gaseous SF3Cl, name: chlorotrifluorosulfur by binary-encounter-Bethe (BEB) theory on Hartree-Fock orbitals with an ωB97M-V threshold (remark: not checked against measurements) -> total electron-impact ionization cross section Q_ion(15 eV) 0.260 Å², total electron-impact ionization cross section Q_ion(20 eV) 1.31 Å², total electron-impact ionization cross section Q_ion(30 eV) 3.77 Å², total electron-impact ionization cross section Q_ion(50 eV) 6.52 Å², total electron-impact ionization cross section Q_ion(70 eV) 7.60 Å², total electron-impact ionization cross section Q_ion(100 eV) 8.00 Å²
gaseous CF2, name: difluorocarbene by binary-encounter-Bethe (BEB) theory on Hartree-Fock orbitals with an ωB97M-V threshold (remark: not checked against measurements) -> total electron-impact ionization cross section Q_ion(15 eV) 0.164 Å², total electron-impact ionization cross section Q_ion(20 eV) 0.465 Å², total electron-impact ionization cross section Q_ion(30 eV) 1.42 Å², total electron-impact ionization cross section Q_ion(50 eV) 2.64 Å², total electron-impact ionization cross section Q_ion(70 eV) 3.19 Å², total electron-impact ionization cross section Q_ion(100 eV) 3.46 Å²
gaseous BFCl2, name: dichlorofluoroborane by binary-encounter-Bethe (BEB) theory on Hartree-Fock orbitals with an ωB97M-V threshold (remark: not checked against measurements) -> total electron-impact ionization cross section Q_ion(15 eV) 0.523 Å², total electron-impact ionization cross section Q_ion(20 eV) 2.18 Å², total electron-impact ionization cross section Q_ion(30 eV) 4.87 Å², total electron-impact ionization cross section Q_ion(50 eV) 7.32 Å², total electron-impact ionization cross section Q_ion(70 eV) 7.99 Å², total electron-impact ionization cross section Q_ion(100 eV) 7.94 Å²
gaseous NbF4(NCO), name: tetrafluoro(isocyanato)niobium by binary-encounter-Bethe (BEB) theory on Hartree-Fock orbitals with an ωB97M-V threshold (remark: not checked against measurements; Hartree-Fock's electronic state may differ from DFT's) -> total electron-impact ionization cross section Q_ion(15 eV) 0.219 Å², total electron-impact ionization cross section Q_ion(20 eV) 1.04 Å², total electron-impact ionization cross section Q_ion(30 eV) 4.25 Å², total electron-impact ionization cross section Q_ion(50 eV) 7.86 Å², total electron-impact ionization cross section Q_ion(70 eV) 9.51 Å², total electron-impact ionization cross section Q_ion(100 eV) 10.3 Å²
gaseous NO3, name: the neutral radical of the nitrato ligand by binary-encounter-Bethe (BEB) theory on Hartree-Fock orbitals with an ωB97M-V threshold (remark: not checked against measurements; its ionization threshold is unsure) -> total electron-impact ionization cross section Q_ion(15 eV) 0.0813 Å², total electron-impact ionization cross section Q_ion(20 eV) 0.664 Å², total electron-impact ionization cross section Q_ion(30 eV) 2.03 Å², total electron-impact ionization cross section Q_ion(50 eV) 3.71 Å², total electron-impact ionization cross section Q_ion(70 eV) 4.46 Å², total electron-impact ionization cross section Q_ion(100 eV) 4.80 Å²
gaseous C3F8, name: octafluoropropane by binary-encounter-Bethe (BEB) theory on Hartree-Fock orbitals with an ωB97M-V threshold (remark: not checked against measurements; its ionization threshold is unsure) -> total electron-impact ionization cross section Q_ion(15 eV) 0.0596 Å², total electron-impact ionization cross section Q_ion(20 eV) 0.399 Å², total electron-impact ionization cross section Q_ion(30 eV) 3.25 Å², total electron-impact ionization cross section Q_ion(50 eV) 7.43 Å², total electron-impact ionization cross section Q_ion(70 eV) 9.53 Å², total electron-impact ionization cross section Q_ion(100 eV) 10.8 Å²
gaseous CHF3, name: trifluoromethane by binary-encounter-Bethe (BEB) theory on Hartree-Fock orbitals with an ωB97M-V threshold (remark: not checked against measurements; its ionization threshold is unsure) -> total electron-impact ionization cross section Q_ion(15 eV) 0.0145 Å², total electron-impact ionization cross section Q_ion(20 eV) 0.297 Å², total electron-impact ionization cross section Q_ion(30 eV) 1.59 Å², total electron-impact ionization cross section Q_ion(50 eV) 3.33 Å², total electron-impact ionization cross section Q_ion(70 eV) 4.15 Å², total electron-impact ionization cross section Q_ion(100 eV) 4.60 Å²
gaseous SnF(OH)3, name: fluorotrihydroxotin by binary-encounter-Bethe (BEB) theory on Hartree-Fock orbitals with an ωB97M-V threshold (remark: not checked against measurements) -> total electron-impact ionization cross section Q_ion(15 eV) 0.232 Å², total electron-impact ionization cross section Q_ion(20 eV) 1.62 Å², total electron-impact ionization cross section Q_ion(30 eV) 4.48 Å², total electron-impact ionization cross section Q_ion(50 eV) 7.35 Å², total electron-impact ionization cross section Q_ion(70 eV) 8.43 Å², total electron-impact ionization cross section Q_ion(100 eV) 8.78 Å²